DFT results

SnCo4Sc5 (space group P4/mmm); DFT-HSE06 (remark: doubtful: it relaxed to a cell whose proportions differ from the given one's by over 8%); density of states within about 0.2 eV of the Fermi level 0.262 states/eV per atom; spin polarisation near the Fermi level 9.99 %; largest spin moment on one atom 1.679 μB